DFT results

Crystal, Space group, Case, Functional, Remark, Result
In4GaAlP6, Pm, "neutral Al-on-P antisite (next to 1 Ga and 3 In), 24-atom cell", DFT (PBE), doubtful, net spin magnetisation per cell 0.220 μB; highest spin moment of any atom 0.022 μB
VCr₂O₆, P4₂/mnm, "Nb incorporated on the vanadium sublattice, 1 in 4", r2SCAN meta-GGA, -, net spin magnetisation per cell 20 μB; highest spin moment of any atom 2.456 μB
Rb₃InS₃, C2/m, "Pb incorporated on the In sublattice, 1 in 4", DFT (PBE), -, net spin magnetisation per cell 1 μB; highest spin moment of any atom 0.244 μB
barium titanate, Amm2, "neutral Ba vacancy, under +2.4% of biaxial strain in the (001) plane, 30-atom cell", DFT-LDA, "doubtful: the moment doesn't fit the electron count, so bands are partly filled on this k-mesh", net spin magnetisation per cell 1.71 μB; highest spin moment of any atom 0.125 μB
r-boron nitride, R3m, "neutral B vacancy, 32-atom cell", DFT-LDA, doubtful, net spin magnetisation per cell 3 μB
In₅P₄Sb, I4̄m2, "Mg incorporated on the In sublattice (site 3 of 3), 10% Mg", DFT (PBE), doubtful, net spin magnetisation per cell 0.000 μB; highest spin moment of any atom 0.000 μB
GeSi2N4, R3m, "C substituting for N (site 4 of 4), 1 in 16", WC, doubtful, net spin magnetisation per cell 0.375 μB; highest spin moment of any atom 0.198 μB
Mg₂CdSe₂S, Cmc2₁, "As incorporated on the Se sublattice, 8.33% As", DFT (PBEsol), -, net spin magnetisation per cell 0.997 μB; highest spin moment of any atom 0.289 μB